{"compound": "beta-Si3N4", "system": "Fe interstitial defect (Fe_i), neutral defect with 2 unpaired electrons, concentration 1 × 10²⁰ cm⁻³", "method": "r2SCAN + T-matrix and Boltzmann transport", "remark": "this method missed its lab check; leaves out scattering by the defect's spin or reorientation; this method makes the pure crystal's conductivity far too high; rough, as an atom is too loosely held to be harmonic", "mean phonon-defect scattering rate from the force-constant change alone (2 THz) [ns⁻¹]": 0.22, "mean phonon-defect scattering rate from the force-constant change alone (3 THz) [ns⁻¹]": 1.8, "mean phonon-defect scattering rate from the force-constant change alone (4 THz) [ns⁻¹]": 8.3, "mean phonon-defect scattering rate from the force-constant change alone (6 THz) [ns⁻¹]": 86, "mean phonon-defect scattering rate from the force-constant change alone (8 THz) [ns⁻¹]": 160, "mean phonon-defect scattering rate from the force-constant change alone (12 THz) [ns⁻¹]": 130}
{"compound": "wurtzite ZnO", "space_group": "P63mc", "system": "Pb on Zn's site, neutral, 1e20 defects/cm³", "method": "HSE06 (partly with r2SCAN force constants) + T-matrix and Boltzmann transport", "remark": "the same calculation in r2SCAN missed its lab check", "mean phonon-defect scattering rate from the force-constant change alone (1.5 THz) [ns⁻¹]": 20, "mean phonon-defect scattering rate from the force-constant change alone (2 THz) [ns⁻¹]": 160, "mean phonon-defect scattering rate from the force-constant change alone (3 THz) [ns⁻¹]": 46, "mean phonon-defect scattering rate from the force-constant change alone (4 THz) [ns⁻¹]": 42}
{"compound": "wurtzite BeO", "space_group": "P63mc", "system": "interstitial B, charge +3, no free-carrier scattering, 1e20 defects/cm³", "method": "PBEsol (partly with r2SCAN force constants) + T-matrix and Boltzmann transport", "remark": "the same calculation in r2SCAN missed its lab check on dopants that give free carriers; the defect's scattering is probably a little low", "mean phonon-defect scattering rate from the force-constant change alone (3 THz) [ns⁻¹]": 0.78, "mean phonon-defect scattering rate from the force-constant change alone (4 THz) [ns⁻¹]": 4.0, "mean phonon-defect scattering rate from the force-constant change alone (6 THz) [ns⁻¹]": 100, "mean phonon-defect scattering rate from the force-constant change alone (8 THz) [ns⁻¹]": 83, "mean phonon-defect scattering rate from the force-constant change alone (12 THz) [ns⁻¹]": 180, "mean phonon-defect scattering rate from the force-constant change alone (16 THz) [ns⁻¹]": 240}
{"compound": "3C-SiC", "system": "C-site I (I_C), defects of charge +1 at 1 × 10²⁰ cm⁻³, no scattering by free electrons or holes", "method": "r2SCAN + T-matrix and Boltzmann transport", "remark": "this method missed its lab check on dopants that give free carriers; the defect's scattering is probably a little low", "mean phonon-defect scattering rate from the force-constant change alone (2 THz) [ns⁻¹]": 0.14, "mean phonon-defect scattering rate from the force-constant change alone (3 THz) [ns⁻¹]": 0.98, "mean phonon-defect scattering rate from the force-constant change alone (4 THz) [ns⁻¹]": 8.0, "mean phonon-defect scattering rate from the force-constant change alone (6 THz) [ns⁻¹]": 110, "mean phonon-defect scattering rate from the force-constant change alone (8 THz) [ns⁻¹]": 93, "mean phonon-defect scattering rate from the force-constant change alone (12 THz) [ns⁻¹]": 110}
{"compound": "monoclinic HfO2", "space_group": "P21/c", "system": "Hf-site Er (Er_Hf), defects of charge -1 at 1 × 10²⁰ cm⁻³, no scattering by free electrons or holes", "method": "PBEsol (partly with r2SCAN force constants) + T-matrix and Boltzmann transport", "remark": "the same calculation in r2SCAN missed its lab check on dopants that give free carriers; the defect's scattering is probably a little low; the host's anharmonic force constants fit less well than usual", "mean phonon-defect scattering rate from the force-constant change alone (1.5 THz) [ns⁻¹]": 0.51, "mean phonon-defect scattering rate from the force-constant change alone (2 THz) [ns⁻¹]": 1.6, "mean phonon-defect scattering rate from the force-constant change alone (3 THz) [ns⁻¹]": 6.8, "mean phonon-defect scattering rate from the force-constant change alone (4 THz) [ns⁻¹]": 15, "mean phonon-defect scattering rate from the force-constant change alone (6 THz) [ns⁻¹]": 24, "mean phonon-defect scattering rate from the force-constant change alone (8 THz) [ns⁻¹]": 40}
{"compound": "zinc-blende GaSb", "space_group": "F-43m", "system": "Fe on Ga's site, charge -1, 4 unpaired electrons, no free-carrier scattering, 1e20 defects/cm³", "method": "r2SCAN + T-matrix and Boltzmann transport", "remark": "this method missed its lab check on dopants that give free carriers; the defect's scattering is probably a little low; leaves out scattering by the defect's spin or reorientation", "mean phonon-defect scattering rate from the force-constant change alone (0.5 THz) [ns⁻¹]": 0.10, "mean phonon-defect scattering rate from the force-constant change alone (1 THz) [ns⁻¹]": 2.5, "mean phonon-defect scattering rate from the force-constant change alone (1.5 THz) [ns⁻¹]": 25, "mean phonon-defect scattering rate from the force-constant change alone (2 THz) [ns⁻¹]": 28, "mean phonon-defect scattering rate from the force-constant change alone (3 THz) [ns⁻¹]": 2.4}
{"compound": "α-Al2O3", "system": "Al-site Zr (Zr_Al), neutral charge state, 1 unpaired electron, defect concentration 1 × 10²⁰ cm⁻³", "method": "r2SCAN + T-matrix and Boltzmann transport", "remark": "this method missed its lab check; leaves out scattering by the defect's spin or reorientation", "mean phonon-defect scattering rate from the force-constant change alone (2 THz) [ns⁻¹]": 1.4, "mean phonon-defect scattering rate from the force-constant change alone (3 THz) [ns⁻¹]": 8.2, "mean phonon-defect scattering rate from the force-constant change alone (4 THz) [ns⁻¹]": 32, "mean phonon-defect scattering rate from the force-constant change alone (6 THz) [ns⁻¹]": 180, "mean phonon-defect scattering rate from the force-constant change alone (8 THz) [ns⁻¹]": 140, "mean phonon-defect scattering rate from the force-constant change alone (12 THz) [ns⁻¹]": 140}
{"compound": "zinc-blende BP", "space_group": "F-43m", "system": "Cu on B's site, charge -2, no free-carrier scattering, 1e20 defects/cm³", "method": "HSE06 (partly with r2SCAN force constants) + T-matrix and Boltzmann transport", "remark": "the same calculation in r2SCAN missed its lab check on dopants that give free carriers; from a small supercell, whose images affect the defect strongly", "mean phonon-defect scattering rate from the force-constant change alone (1.5 THz) [ns⁻¹]": 0.046, "mean phonon-defect scattering rate from the force-constant change alone (2 THz) [ns⁻¹]": 0.15, "mean phonon-defect scattering rate from the force-constant change alone (3 THz) [ns⁻¹]": 0.78, "mean phonon-defect scattering rate from the force-constant change alone (4 THz) [ns⁻¹]": 2.9, "mean phonon-defect scattering rate from the force-constant change alone (6 THz) [ns⁻¹]": 51, "mean phonon-defect scattering rate from the force-constant change alone (8 THz) [ns⁻¹]": 130}
{"compound": "cubic In2O3", "system": "In-site Co (Co_In), S6-symmetric In site, q = +1, 1 unpaired electron(s), no free-carrier scattering, 1×10²⁰ cm⁻³", "method": "PBEsol (partly with r2SCAN force constants) + T-matrix and Boltzmann transport", "remark": "the same calculation in r2SCAN missed its lab check on dopants that give free carriers; the defect's scattering is probably a little low; leaves out scattering by the defect's spin or reorientation; the change in the bonds probably reaches beyond the atoms calculated; sensitive to a small gap between the defect's levels", "mean phonon-defect scattering rate from the force-constant change alone (0.5 THz) [ns⁻¹]": 0.0073, "mean phonon-defect scattering rate from the force-constant change alone (1 THz) [ns⁻¹]": 0.11, "mean phonon-defect scattering rate from the force-constant change alone (1.5 THz) [ns⁻¹]": 0.61, "mean phonon-defect scattering rate from the force-constant change alone (2 THz) [ns⁻¹]": 2.5, "mean phonon-defect scattering rate from the force-constant change alone (3 THz) [ns⁻¹]": 30, "mean phonon-defect scattering rate from the force-constant change alone (4 THz) [ns⁻¹]": 56}
{"compound": "monoclinic Ga2O3", "system": "O-site Se (Se_O), three-coordinated O site next to two octahedral Ga, defect charge +2, Se relaxed away from the ideal site, carrier scattering omitted, defect concentration 1×10²⁰ cm⁻³", "method": "r2SCAN + T-matrix and Boltzmann transport", "remark": "this method missed its lab check on dopants that give free carriers; the defect's scattering is probably a little low; the longest shear waves are probably too slow", "mean phonon-defect scattering rate from the force-constant change alone (1 THz) [ns⁻¹]": 1.7}
{"compound": "B3 AlP", "system": "Al-site Fe (Fe_Al), neutral defect with 5 unpaired electrons, concentration 1 × 10²⁰ cm⁻³", "method": "PBEsol (partly with r2SCAN force constants) + T-matrix and Boltzmann transport", "remark": "the same calculation in r2SCAN missed its lab check; leaves out scattering by the defect's spin or reorientation", "mean phonon-defect scattering rate from the force-constant change alone (1 THz) [ns⁻¹]": 0.070, "mean phonon-defect scattering rate from the force-constant change alone (1.5 THz) [ns⁻¹]": 0.40, "mean phonon-defect scattering rate from the force-constant change alone (2 THz) [ns⁻¹]": 1.4, "mean phonon-defect scattering rate from the force-constant change alone (3 THz) [ns⁻¹]": 10, "mean phonon-defect scattering rate from the force-constant change alone (4 THz) [ns⁻¹]": 29, "mean phonon-defect scattering rate from the force-constant change alone (6 THz) [ns⁻¹]": 41}
{"compound": "zincblende BAs", "system": "Mo interstitial defect (Mo_i), 1 × 10²⁰ neutral defects per cubic centimeter", "method": "HSE06 (partly with r2SCAN force constants) + T-matrix and Boltzmann transport", "remark": "the same calculation in r2SCAN missed its lab check; from a small supercell, whose images affect the defect strongly", "mean phonon-defect scattering rate from the force-constant change alone (1.5 THz) [ns⁻¹]": 1.8, "mean phonon-defect scattering rate from the force-constant change alone (2 THz) [ns⁻¹]": 8.7, "mean phonon-defect scattering rate from the force-constant change alone (3 THz) [ns⁻¹]": 260, "mean phonon-defect scattering rate from the force-constant change alone (4 THz) [ns⁻¹]": 180, "mean phonon-defect scattering rate from the force-constant change alone (6 THz) [ns⁻¹]": 130, "mean phonon-defect scattering rate from the force-constant change alone (8 THz) [ns⁻¹]": 130}